DFT results

formula & space group & system & method & remark & result \\
\hline
Zn3(OH)2S2 & Fdd2 & - & hybrid DFT (HSE06) & - & computed least direct gap 2.86 eV \\
LaNi2As2 & Pnma & (001) surface, no spin & DFT (r2SCAN) & - & surface energy 1.15 J/m² \\
Ni8Ir2Zn8PbTe2 & I4/mmm & - & DFT (r2SCAN) & - & shear modulus 29 GPa; Young's modulus 80 GPa \\
BaSrNF & R3m & - & r2SCAN+rVV10 & - & bulk modulus 58 GPa \\
LiH2AsO4 & C2/m & - & r2SCAN+D4 & - & density 3.67 g/cm³; energy above competing phases 28 meV/atom \\
CsSrDySe3 & P21/c & - & DFT (r2SCAN) & - & shear modulus 22 GPa; Young's modulus 56 GPa \\
TiCuAg2 & Pmmn & - & DFT (r2SCAN) & - & shear modulus 43 GPa; Young's modulus 116 GPa \\
Pd16Se3 & C222 & - & DFT (r2SCAN) & - & density 9.99 g/cm³; energy above competing phases 49 meV/atom; cohesive energy 3.94 eV/atom; states at Fermi level 1.29 per eV per atom \\
CaZr2N3 & Immm & - & r2SCAN+rVV10 & - & formation energy -1.88 eV per atom \\
Hg3Te2Br2 & I213 & - & r2SCAN+rVV10 & - & bulk modulus 23 GPa \\
MgNi2O3 & Immm & neutral Ni vacancy, Ni-rich & r2SCAN+U & - & formation energy 3.87 eV \\
Cd5(SH)S4Cl & Pmn21 & - & HSE06+D3 & - & computed least direct gap 2.42 eV; computed band gap with spin-orbit coupling 2.40 eV; density 4.65 g/cm³; energy above competing phases 20 meV/atom \\
Ho2Te4O11 & C2/c & - & DFT (r2SCAN) & 4f moments left out & net magnetic moment 0.00 μB per atom \\
Th2Ge2AsTe & P4/nmm & - & DFT (r2SCAN) & - & volume 25.8 Å³ per atom \\
Be12CON6(01-12) surface & R-3 & - & DFT (r2SCAN) & - & ionization potential 4.71 eV \\
ZnAl2SiAs4 & Pmn21 & (110) surface & the study of adsorption in HSE06 (starting from r2SCAN's structures) & - & adsorption energy of H by HSE06 0.61 eV \\
La2Ti2Si2O11 & C2/m & - & DFT (r2SCAN) & - & volume 12.6 Å³ per atom \\
KBa2O(AsO4) & I4/mcm & - & hybrid DFT (HSE06) & - & formation energy -2.19 eV per atom \\
CdBe4Te5 & Pmn21 & - & r2SCAN+rVV10 & - & shear modulus 33 GPa; Young's modulus 82 GPa \\
K2SeCl4 & I4/mmm & - & r2SCAN+rVV10 & - & bulk modulus 16 GPa \\
Ba2Be2HfO6 & R-3m & - & DFT (r2SCAN) & - & density 6.41 g/cm³; energy above competing phases 34 meV/atom; cohesive energy 6.42 eV/atom \\
Ag2Cd2AlV3O12(010) surface & Cc & - & DFT-PBEsol & - & surface energy 0.50 J/m² \\
NiV2O6(001) surface & C2/m & - & r2SCAN+U+rVV10 & - & semilocal ionisation energy 7.07 eV; semilocal electron affinity 4.55 eV \\
HfPt7Cu & P312 & (0001) surface, slab: large & DFT (r2SCAN) & - & adsorption energy of H by r2SCAN -0.34 eV; adsorption energy of OH by r2SCAN 0.91 eV; adsorption energy of H less that of OH by r2SCAN -1.25 eV \\